Computed values

| crystal | space group | case | functional | position of the highest filled 4f level by r2SCAN+U [eV] | position of the lowest empty 4f level by r2SCAN+U [eV] |
|---|---|---|---|---|---|
| Gd3AlO6 | Cmc21 | U: 5, valence: 3 | r2SCAN+U, with Gd³⁺ and U = 5 eV | -4.7 | 6.9 |